Computed values

compound & case & functional & remark & binding energy against the free atom (positive if bound) [eV] \\
\hline
single Pt adatom on uncoated MgO(100) & unreacted adsorbed state & rev-vdW-DF2 & the same calculation in r2SCAN+rVV10 missed its lab check; the program warned about an electronic state & 2.65 \\
a single Mo adatom on α-cristobalite SiO2(101) with 4.9 F per nm² & unreacted with the surface & HSE06+D3(BJ)//r2SCAN+rVV10 & the same calculation in r2SCAN+rVV10 missed its lab check; rests on an intact structure that is metastable against reacting with the surface & 0.33 \\
adsorbed Cu monomer on the p(2×2) buckled-dimer phase of clean Ge(100) & unreacted adsorbed state & rev-vdW-DF2 & the same calculation in r2SCAN+rVV10 missed its lab check; an atom lies within the surface & 2.59 \\
single Mo adatom on bare bixbyite In2O3(111) & including reactive configurations with the surface & PBEsol & the same calculation in r2SCAN+rVV10 missed its lab check; it reacts with the surface, and a lower structure may well be missing & 6.48 \\
isolated Ru adatom on NH-terminated TiN(111) (1 ML NH on the sites of the next N layer) & unreacted adsorbed state & RPBE & the same calculation in r2SCAN+rVV10 missed its lab check; an idealized termination & 2.47 \\
a single W adatom on bare cubic TaN(100), distorted & unreacted with the surface & RPBE & the same calculation in r2SCAN+rVV10 missed its lab check; rests on an intact structure that is metastable against reacting with the surface; a soft, vacancy-free slab, unlike the real crystal & 3.73 \\
a single Ag adatom on Ir(111) & unreacted with the surface & r2SCAN+rVV10 & this method missed its lab check & 2.96 \\
single Ti atom adsorbed on Mo(110) & unreacted adsorbed state & r2SCAN+rVV10 & this method missed its lab check & 4.84 \\